At the PBEsol level, an adsorbed Cu monomer on a pseudomorphic Co double layer on Rh(111) (remark: the adatom is metastable, as it's lower once it enters or rearranges the surface; the added element's arrangement is assumed) shows a ΔE for adatom–surface atom exchange of 0.190 eV.

According to r²SCAN+rVV10, a single Co adatom on the Mo_0.75Cu_0.25 top layer of Mo(110) (remark: functionals disagree on its spin; the added element's arrangement is assumed) has a ΔE for adatom–surface atom exchange of -0.445 eV.